crystal; symmetry; system; method; remark; result
NbNi2Si2; I4/mmm; -; HSE06; -; average volume per atom 12.7 Å^3/atom
TiTa2C2; Immm; -; HSEsol; -; "average DOS within approximately ±0.2 eV of the Fermi level 0.322 states/eV per atom; Voigt–Reuss–Hill shear modulus 135.5 GPa; Hill-averaged Young's modulus 344.2 GPa; isotropic Poisson ratio (VRH) 0.270; longitudinal sound velocity vl (polycrystalline) 6.081 km/s; transverse sound velocity vt of the polycrystalline aggregate 3.415 km/s"
Mg2V2O7; P-1; -3% biaxial strain in the (010) plane; DD-r²SCANH; -; calculated energy gap 5.39 eV
In2B3N5; I-4m2; -; r²SCAN+D4; -; E_f -0.29 eV atom⁻¹
Ga5AlAs6; C222; -; PBEsol; -; average volume per atom 22.7 Å^3/atom
Ti2Sn; I4/mmm; shear strain of +3.6% between the [001] and [100] directions; PET-OMAD-S (machine-learned potential); -; lowest ω_opt(Γ) (< 0 if imaginary) 182.6 1/cm
RhAgCu2; Fm-3m; -; HSE06; doubtful: it includes the strain energy of another functional's geometry; E_f 0.09 eV atom⁻¹
SrScAgS3; Cmcm; -; r2SCAN; -; "lowest ω_opt(Γ) (< 0 if imaginary) 48.29 1/cm; average electronic part of the relative permittivity 6.595; polarization-averaged long-wavelength refractive index 2.568"